1. melt-quenched amorphous InGaZnO₄ (quench rate 3 K/ps), O atom (neighbours Ga at 1.83 Å (which has 4 O), Ga at 1.93 Å (5 O), Zn at 2.04 Å (4 O)), defect-free, melt-quenched sample 4, broadened by 1 eV, energy scale aligned to the experimental peak of ZnO: r2SCAN with a full core hole (remark: not checked against measurements; a learned potential made the glass) maximum cross-section σ_max of the 1st of 4 O K-edge absorption peaks 1.17 Mb, maximum cross-section σ_max of O K-edge absorption peak 2 of 4 0.87 Mb, σ_abs at the 3rd of 4 O K-edge peaks 0.87 Mb, σ_abs at the 4th of 4 O K-edge maxima 0.38 Mb
2. amorphous In-Ga-Zn-O (In:Ga:Zn = 5:1:6), In atom (bonded to 6 O at 2.12 to 2.52 Å), defect-free, melt-quenched sample 1: LAK on r2SCAN geometries (remark: such values missed their lab check, which had only other elements; a learned potential made the glass) ¹¹⁵In C_Q -203 MHz
3. MFM capacitor of tetragonal (P4mm) KNbO₃ (001) with its Ir-terminated IrAl(001) top and bottom electrodes shorted, thickness 17 cation planes, terminated by KO, IrAl in the CsCl structure strained to match the ferroelectric, abrupt junctions, single-domain state: spin-polarized r2SCAN+rVV10 on geometries relaxed without spin (remark: the same calculation in r2SCAN+rVV10 missed its lab check; the electrode is strained by up to 6.1%; sensitive to the k-mesh; carriers spilled into the film in r2SCAN+rVV10, so barriers and fields reflect a pinned band edge, not the interface; includes any change in the interface's bonding) electron barrier with polarization pointing away from the electrode minus that with it pointing toward the electrode 0.80 eV
4. clean C54-TiSi₂(001), C atom (in C2H6In; bonded to 3 H and In, and to Ti of the surface) of reacted InMe3 (split into C2H6In (on Si and Ti) and CH3 (on Si)), at a coverage of 0.64/nm²: PBEsol ΔSCF on r2SCAN+rVV10 geometries (remark: its lab check passed, but had no case like this; the thin slab distorts; the surface is metastable, as it has a lower form; other products may be lower) C 1s core-level binding energy (CLBE, Fermi-level reference, aligned to one measured peak) 284.02 eV